Compound; Symmetry; System; Functional; Remark; Result; measured
Al3P2Sb; I-4m2, #119; -; TASK; -; calculated band-gap energy 1.81 eV; -
lithium indium telluride (LiInTe2); P-3m1, #164; +0.75% axial strain in the [11-20] direction; GW (G0W0@HSE06); -; calculated lowest direct bandgap 1.707 eV; unstrained LiInTe2 (tetragonal, I-42d): band gap = 1.5 eV (direct)
SrHOBr; P6_3mc, #186; -; HSEsol+SOC; -; lowest zone-centre optic mode frequency (negative when imaginary) 36.44 cm-1; -
Hf2Ta2CN3; P3m1, #156; lattice fixed to that of Hf2Zr2CN3; r2SCAN; -; density of electronic states g(E) within roughly 0.2 eV on either side of the Fermi level 0.353 states/eV per atom; -
Zr-Li-Zn compound Zr4LiZn3; P4/mmm, #123; -; BLYP; doubtful: it includes the strain energy of another functional's geometry; ΔHf -0.15 eV/atom; -
ordered W0.75Mo0.25; Immm, #71; -; r2SCAN; -; V/N 15.8 Å³/atom; -
MgIn2GeN4; I-42m; -; r2SCAN; -; electron effective mass 0.14 m_0; -
Sr3PCl3; Pm-3m, #221; -; SCAN0; -; calculated band-gap energy 3.36 eV; -
potassium nitride (KN3); R-3m, #166; -; WC; -; ΔHf -0.32 eV/atom; KN3 (I4/mcm): formation enthalpy = -0.33 kcal/mol
Mn-Co-In compound MnCo2In3; P4/mmm, #123; -; HSEsol; -; "density of electronic states g(E) within roughly 0.4 eV on either side of the Fermi level 0.402 states/eV per atom; electron spin polarization in an energy window around EF -39.97 %; largest on-site spin moment 4.359 μB"; -
In3P2Sb; Imm2, #44; -; r2SCAN; -; electron effective mass 0.04 m_0; -
ordered Mg0.5Hg0.5S; P3m1, #156; +2.25% strain along the [1-100] axis, no transverse cell relaxation; HSE06; -; "calculated lowest direct bandgap 1.431 eV; strain energy per atom 3.270 meV atom⁻¹; uniaxial stress σ (positive in tension) 1.903 GPa"; -
AgInCl4; I-4; at 3 GPa; HSE06; without LO-TO splitting; ω_max(Γ) 326 cm-1; -
Zr-Mo compound Zr3Mo2; R-3m, #166; -; r2SCAN; -; V/N 19.7 Å³/atom; -
Mg-Rh-Zn compound MgRhZn; Imma, #74; -; HSE06; -; V/N 15.8 Å³/atom; -
GaAl3As3Sb; Amm2, #38; -; LDA; -; V/N 23.8 Å³/atom; -